Simulation summary

formula  symmetry  system  method  remark  ionization energy [eV]
(110)-oriented Pb3Sn2S3Se2 surface  I4mm  11.8 Å film  WC  -  4.43
(10-10)-oriented RbNiBr3 surface  P63/mmc  6.3 Å film  hybrid DFT (HSE06)  not the ground state  6.20
(010)-oriented Sc4S5Se surface  C2/m  3.7 Å film  N12-SX  -  6.63
(001)-oriented Ca3VN3 surface  Cmcm  5.0 Å film  DFT (r2SCAN)  -  2.98
(100)-oriented CuBiS2 surface  Fdd2  7.6 Å film  optB88-vdW  -  4.61
(110)-oriented KNaZnO2 surface  C2/c  9.7 Å film  SCAN+rVV10  -  3.07
(11-20)-oriented RbMgCrBr6 surface  P312  10.0 Å film  DFT-PBEsol  -  6.17
Pb2RuBiO6  -  (001) film, about 8 Å thick (on the ordered crystal's own axes), with Sr for the outermost Pb  DFT (r2SCAN)  -  3.24
(11-20)-oriented CoOsF6 surface  R-3  5.2 Å film  DFT (r2SCAN)  -  6.89
Ga4TeSeS2  -  Sb_Se in a sheet, 1 in 4  DFT (r2SCAN)  doubtful  5.60
(11-20)-oriented LiBaAlF6 surface  P312  7.7 Å film  DFT (r2SCAN)  -  8.04
(100)-oriented Pb3O4 surface  Pbam  13.6 Å film  DFT (r2SCAN)  -  6.27
PbGeI4  C2/m  sheet, 2 layers  DFT (LDA)  -  6.35
CrSCl  Pmmn  sheet, 2 layers  DFT (r2SCAN)  -  6.81
PbZnTe2  R3m  sheet, 2 layers  rVV10  doubtful  5.38
(010)-oriented InGa2PSb2 surface  Cm  4.2 Å film  DFT (r2SCAN)  -  5.20
Ge2SSe  -  V_Se^{0} in a sheet, 32-atom cell  EV93  -  4.01
(11-20)-oriented Al2AsSb surface  P3m1  10.4 Å film  DFT (r2SCAN)  -  5.23
(11-20)-oriented CdAlSbS surface  R3m  6.4 Å film  HISS  -  5.89
(11-20)-oriented K2PbSnAs2 surface  P3m1  6.3 Å film  hybrid DFT (HSE06)  -  3.58
BaHOCl  Pnma  (010) surface, 11.9 Å film  HSE12  -  6.81
(001)-oriented Rb2CdO2 surface  Pbcn  12.6 Å film  DFT (r2SCAN)  -  3.04
W2SnS4Se2  Cm  sheet, 2 layers  HSE06@PBE  doubtful  5.67
LuTaO4  C2/m  (001) surface, 13.4 Å film  MS1  -  7.53